| Formula | Space group | Method | Shear modulus [GPa] | Young's modulus [GPa] |
|---|---|---|---|---|
| V3WO8 | Cmmm | r2SCAN | 115 | 297 |
| Cu7Pd24InS14 | Cm | r2SCAN | 40 | 110 |
| W5Os2Ir5 | P2/m | r2SCAN | 209 | 527 |
| AlO | P6_3/mmc | r2SCAN | 47 | 115 |
| 1T-HfS2 | - | r2SCAN+D4 | 24 | 59 |
| Gd2CrSiO8 | I-4m2 | r2SCAN | 52 | 139 |
| RbScAl4CSe6 | F-43m | r2SCAN+rVV10 | 37 | 96 |
| CaPbCu6Al8O24 | Pm-3 | r2SCAN | 137 | 342 |
| NaPtGa2 | Pnma | r2SCAN+rVV10 | 33 | 86 |
| Nb12InSnSi4C6 | P-6 | r2SCAN | 99 | 253 |
| Ho2ZrOs2Si3 | Cmcm | r2SCAN | 78 | 197 |
| W2Be17 | R-3m | r2SCAN+rVV10 | 172 | 379 |